compound  space group  theory  result  measured
monoclinic Cl8TlV2  C2/m  r2SCAN+U+rVV10  average Bader charge of Tl 0.83 e; average Bader charge of V 1.80 e; average Bader charge of Cl -0.55 e  -
tetragonal Br3Cs7O2  I4/mmm  r2SCAN+SOC  hole-band spin splitting 0.00 meV; spin-splitting coefficient αVB 0.00 eV Å; spin-orbit-induced spin splitting in the conduction band 0.00 meV; linear spin-splitting coefficient of the conduction band 0.00 eV Å  -
orthorhombic AlCrO4Zn  Imma  r2SCAN+U  total magnetic moment per atom 0.00 μB per atom  -
trigonal Co8HfZn3  P3m1  r²SCAN  total magnetic moment per atom 1.04 μB per atom  -
tetragonal Pd5SrY4  P4/mmm  r²SCAN  ħω_p (intraband, unscreened) 5.08 eV; minimum unscreened plasma energy over polarizations 3.96 eV; ħω of the lowest plasmon 10.96 eV; Q_LSP (−ε′/ε″) at 633 nm 0.69; fraction of incident sunlight absorbed by an opaque specimen 40 %; light transmittance τv of a 10 nm layer 48 %  -
tetragonal AcMo2O7Rb  P4/mmm  r2SCAN+U  NN Mo–O separation 1.73 Å; NN Ac–O separation 2.70 Å; NN Rb–O separation 3.14 Å  -
tetragonal C2FePu  P4/nmm  r²SCAN  C–C nearest-neighbor distance 1.43 Å; NN Fe–C separation 2.17 Å; NN Pu–C separation 2.38 Å  -
tetragonal Al7Ge4IrY2  P-421m  r²SCAN  average volume of yttrium atoms by Bader partitioning 16.4 Å3; average volume of iridium atoms by Bader partitioning 40.7 Å3; average volume of aluminum atoms by Bader partitioning 9.7 Å3; average volume of germanium atoms by Bader partitioning 31.2 Å3  -
cubic IrPaSn  F-43m  r2SCAN shifted to the HSE06 gap  n(0) 4.89; high-frequency relative permittivity 23.9; real refractive index (589 nm) 3.46; direct absorption onset at α = 1 μm⁻¹ 1.07 eV; calculated offset of the absorption onset above the band gap 0.19 eV; direct absorption onset at α = 10 μm⁻¹ 1.12 eV  -
monoclinic AcBa5S6  C2/m  r2SCAN+rVV10  perceptual lightness L* 38; a* -2; b* -9; metric chroma C*ab 9  -
tetragonal AgAu9Pd2  P4/mmm  r²SCAN  real permittivity ε′ at 633 nm -7.1; imaginary dielectric function ε2(633 nm) 12  -
tetragonal AlIr2SbTa2  I-42d  r²SCAN  E_f -0.72 eV/atom  -
triclinic Cl6HPuRb2  P-1  r2SCAN+U  E_f -1.96 eV/atom  -
KCrO2  P63/mmc  r2SCAN+U  total magnetic moment per atom 0.00 μB per atom  -
CuScSnSe3  Cmcm  r²SCAN  magnitude of the Sc quadrupole coupling constant 4.47 MHz; highest zero-field quadrupole resonance frequency of the Sc nuclei 0.859 MHz; principal component of the electric field gradient at the tin site -3.56 ×10²¹ V/m²; Sn quadrupolar asymmetry parameter ηQ 0.35  -
monoclinic U3F12·H2O  Cm  HSE06  calculated lowest direct bandgap 3.23 eV  band gap = 3.8 eV
tetragonal Cu2MgSi2  I4/mmm  r²SCAN  copper 3d occupation number per atom 9.7; occupied Cu 3d band center relative to the Fermi level -3.85 eV; silicon 3p occupation number per atom 3.6; occupied Si 3p band center relative to the Fermi level -3.72 eV  -
cubic Al2FeIr  Fm-3m  r²SCAN  interband contribution to ε2 at 0.5 eV 49; interband contribution to ε2 at 0.75 eV 29; interband contribution to ε2 at 1 eV 24; interband contribution to ε2 at 1.25 eV 25; interband contribution to ε2 at 1.5 eV 30; interband contribution to ε2 at 2 eV 17  -
tetragonal AuCFeY2  P4/mmm  r²SCAN  average Bader charge of Y 1.76 e; average Bader charge of Fe 0.10 e; average Bader charge of Au -1.75 e; average Bader charge of C -1.88 e  -
La2Cu4Ga3Sn  P-4m2  r²SCAN  real permittivity ε′ at 633 nm -3.9; imaginary dielectric function ε2(633 nm) 16  -
trigonal AsI6TlV  P312  r2SCAN+U+rVV10  energy above hull (E_hull) 49 meV/atom; volumetric mass density 5.22 g cm⁻³; formation enthalpy with spin-orbit coupling -0.433 eV/atom  -
monoclinic Cs3KO8Tc2  C2/m  r²SCAN  principal component of the electric field gradient at the potassium site -1.65 ×10²¹ V/m²; K quadrupolar asymmetry parameter ηQ 0.07; magnitude of the K quadrupole coupling constant 2.41 MHz; highest zero-field quadrupole resonance frequency of the K nuclei 1.20 MHz; principal component of the electric field gradient at the technetium site 13.4 ×10²¹ V/m²; Tc quadrupolar asymmetry parameter ηQ 0.10  -
monoclinic AsCs2HSn  P21/m  HSE06  calculated energy band gap 1.16 eV  -
orthorhombic Cl5CuMgRb2  Cmc21  r2SCAN+rVV10 shifted to the HSE06 gap  index of refraction for a-polarized light (589 nm) 1.70; refractive index nb at 589 nm 1.68; refractive index for 589 nm light polarised parallel to the c-axis 1.68  -